When tetragonal Sc5Co4Pd (P4/mmm, no. 123) ((001) biaxial strain, ε = -1%) is calculated with PBEsol, the mean density of states in a window of roughly ±0.2 eV centred on EF is 0.464 states/eV per atom and the mean in-plane stress σ∥ (positive = tensile) is -2.187 GPa.
We ran PBEsol on orthorhombic Ni2AgSn (Ama2, no. 40) (pressure: 2 GPa) and found that its mean density of states in a window of roughly ±0.2 eV centred on EF is 0.627 states/eV per atom.
We ran PBEsol on hexagonal UAgGa (P6_3/mmc, no. 194) and found that its mean density of states in a window of roughly ±0.2 eV centred on EF is 1.380 states/eV per atom, its degree of spin polarisation around EF is 50.04 % and its largest atomic spin magnetic moment is 2.205 μB.
We ran r2SCAN on CrCo3S4 (P-43m) (remark: doubtful: the average over energy may be far from the value at the Fermi level itself, and can even change the other way) and found that its mean density of states in a window of roughly ±0.2 eV centred on EF is 0.818 states/eV per atom.
When tetragonal RhCo2Ir2Al5 (P4/mmm, no. 123) is calculated with PBEsol, the mean density of states in a window of roughly ±0.2 eV centred on EF is 0.256 states/eV per atom, the degree of spin polarisation around EF is 9.81 %, the shear modulus (VRH average) is 125.6 GPa, the Young's modulus (Voigt–Reuss–Hill average) is 315.9 GPa, the C11 is 359.7 GPa and the C12 is 144.8 GPa.
When Pb2HfNbSe6 (P4/mmm) is calculated with HSE06, the mean density of states in a window of roughly ±0.2 eV centred on EF is 0.308 states/eV per atom.
When In2Al3N4Sb (Imm2) is calculated with MS1, the mean density of states in a window of roughly ±0.2 eV centred on EF is 0.135 states/eV per atom.
We ran r²SCAN+rVV10 on orthorhombic InCuO (Cmme, no. 67) and found that its mean density of states in a window of roughly ±0.2 eV centred on EF is 0.114 states/eV per atom.
We ran optB88-vdW on tetragonal Ca2Pd3AgSn4 (P-4m2, no. 115) (remark: doubtful: the k-mesh, or the interpolation on it, may be too coarse) and found that its mean density of states in a window of roughly ±0.2 eV centred on EF is 0.453 states/eV per atom.
We ran WC on tetragonal InS (I4/mmm, no. 139) and found that its mean density of states in a window of roughly ±0.2 eV centred on EF is 0.062 states/eV per atom.
We ran LDA on tetragonal Hf3Mn2Pd (P4/mmm, no. 123) and found that its mean density of states in a window of roughly ±0.2 eV centred on EF is 0.553 states/eV per atom.
We ran PBEsol+SOC on tetragonal Ti2Fe2Ir2SnAl (P-4m2, no. 115) (-3% uniaxial deformation along [110]) and found that its mean density of states in a window of roughly ±0.2 eV centred on EF is 0.346 states/eV per atom, its largest atomic spin magnetic moment is 0.590 μB and its max. abs. orbital moment on a single atom is 0.006 μB.
We ran LDA on VCrMnGe (F-43m) and found that its mean density of states in a window of roughly ±0.2 eV centred on EF is 1.045 states/eV per atom, its avg. Fermi velocity vF is 2.295 10⁵ m/s, its degree of spin polarisation around EF is -4.56 % and its largest atomic spin magnetic moment is 0.406 μB.
When cubic SrTaO3 (Pm-3m, no. 221) (fixed SrVO3 cell) is calculated with r²SCAN+rVV10, the mean density of states in a window of roughly ±0.2 eV centred on EF is 0.182 states/eV per atom.
We ran MS1 on fluorite-type PtSn2 and found that its mean density of states in a window of roughly ±0.2 eV centred on EF is 0.317 states/eV per atom and its avg. Fermi velocity vF is 9.056 10⁵ m/s.
When NbPt (Pmma) (+2.4% shear strain between [010] and [001]) is calculated with LAK, the mean density of states in a window of roughly ±0.2 eV centred on EF is 0.822 states/eV per atom and the avg. Fermi velocity vF is 4.207 10⁵ m/s.